Computed values

Crystal	Symmetry	Case	Method	Remark	Result
HfSi2O6	C222, orthorhombic	at 5 GPa	r2SCAN meta-GGA	-	longest distance from O to its first shell of neighbours 1.604 Å; change in volume -4.461 %
CsRbPdGe2	P-6m2, hexagonal	-	DFT-LDA	without LO-TO splitting	top optical phonon 387 cm⁻¹
LiIrF6	R-3m, rhombohedral	-	HSE06 hybrid DFT	-	net moment 0.25 μB per atom
C4H9NO4Se	Pc, monoclinic	-	HSE06+D3(BJ)	doubtful: the cell isn't fully relaxed	mean electron mass 2.42 electron masses
YTiZrIr2	I-4m2, tetragonal	-	HSE06 hybrid DFT	-	energy of formation -0.88 eV per atom
NbWRuNi5	Pmm2, orthorhombic	-1% isotropic strain within the (001) plane	PET-OMat-S (machine-learned potential)	-	volume 12.5 Å³ per atom
Y2Mo2O7	Fd-3m	+1.6% uniaxial strain along [001]	DFT (PBEsol)	-	net moment 0.36 μB per atom
FeNi9Zn2	P4/mmm, tetragonal	-3% isotropic strain within the (001) plane	PET-OMat-S (machine-learned potential)	-	energy relative to the unstrained cell 14.55 meV/atom; mean in-plane stress, positive in tension -7.428 GPa
Hf2VS6	R-3, rhombohedral	+3% isotropic strain within the (0001) plane	rev-vdW-DF2	-	strain normal to the (0001) plane -1.715 %
Sc5BiSe4	Immm, orthorhombic	-	SevenNet-0 (machine-learned potential)	without LO-TO splitting	top optical phonon 242 cm⁻¹
In2AlSbAs2	P-3m1, trigonal	-	r2SCAN meta-GGA	-	volume 23.0 Å³ per atom
Pt2NiSi3	R3m, rhombohedral	-	DFT (PBEsol)	-	volume 15.2 Å³ per atom
MgHg2ZnTe4	I-4, tetragonal	-	r2SCAN meta-GGA	-	energy of formation -0.51 eV per atom
Li2Bi2O2SSe	P4mm, tetragonal	-	rev-vdW-DF2	-	shear modulus (Hill average) 35.65 GPa; Young's modulus (Hill average) 90.98 GPa; elastic constant C11 135.8 GPa; elastic constant C12 55.44 GPa; elastic constant C13 40.20 GPa
MoIrCo5Al	Amm2, orthorhombic	-	GAM	-	density of states within about 0.2 eV of the Fermi level 1.372 states/eV per atom
Rb2TiWN4	I-4, tetragonal	+2% isotropic strain within the (001) plane	HSE06 hybrid DFT	-	volume 19.1 Å³ per atom
NaBiS2	Cm	-	PET-OMAD-S (machine-learned potential)	-	energy of formation -0.67 eV per atom
Cd4Hg2S5Se	P3m1	-	mBJ	-	mean electron mass 0.18 electron masses
Hf3Sc3Rh4In6	Amm2, orthorhombic	-	r2SCAN meta-GGA	-	density of states within about 0.4 eV of the Fermi level 0.523 states/eV per atom
Mg5BeNiS8	Immm, orthorhombic	-	GW (G0W0@HSE06)	-	calculated smallest direct gap 2.220 eV
BaAu2P2	I4/mmm, tetragonal	with the lattice vectors of BaCu2P2	r2SCAN meta-GGA	-	mean distance to the nearest neighbour 2.663 Å; mean distance from the Au site to its 4 nearest neighbours 2.534 Å
Na2TlNbO4	I-42m, tetragonal	+2% biaxial strain in (110), no Poisson relaxation	optB86b-vdW	-	hole mass (harmonic mean over directions) 3.388 m_e
PbGe7	P-4m2, tetragonal	-	r2SCAN meta-GGA	-	energy of formation 0.10 eV per atom
CsMgAlP2	C2/m, monoclinic	-	DFT (PBEsol)	doubtful	mean electron mass 0.43 electron masses
Cs2Ba2AsSb	P4mm, tetragonal	-	M06-2X	-	calculated smallest direct gap 3.159 eV
AlAsSiS	P3m1, trigonal	+1% biaxial strain in (0001), no Poisson relaxation	HSE06+D3	-	mean electron mass 0.58 electron masses
Nb2PdTe4	C2/m, monoclinic	-	r2SCAN meta-GGA	-	density of states within about 0.2 eV of the Fermi level 0.584 states/eV per atom; shear modulus (Hill average) 26.94 GPa; Young's modulus (Hill average) 71.99 GPa; Poisson's ratio (Hill average) 0.336; longitudinal speed of sound in a polycrystal 3.718 km/s; transverse speed of sound in a polycrystal 1.846 km/s
GeSn2S4Se2	C2/m, monoclinic	-	rev-vdW-DF2	-	calculated smallest direct gap 0.708 eV
Hf4Ga2GeC	P-3m1	on the lattice of Ti4Ga2GeC	r2SCAN meta-GGA	-	density of states within about 0.2 eV of the Fermi level 0.441 states/eV per atom
MgMnSi	P4/nmm, tetragonal	-	rVV10	-	density of states within about 0.2 eV of the Fermi level 0.554 states/eV per atom; spin polarisation near the Fermi level -9.08 %; largest spin moment on one atom 1.837 μB
Mg4SnSiO8	P3m1, trigonal	-	DFT (PBEsol)	-	onset of strong absorption (10 per μm) 3.895 eV; reflectance at 589 nm 9.826 %; refractive index at 589 nm 1.913; extinction coefficient at 589 nm 0.000; refractive index at 193 nm 2.115; extinction coefficient at 193 nm 0.164
Hf2SnS4Se2	P3m1, trigonal	-	SevenNet-l3i5+D3(BJ) (machine-learned potential)	-	volume 22.9 Å³ per atom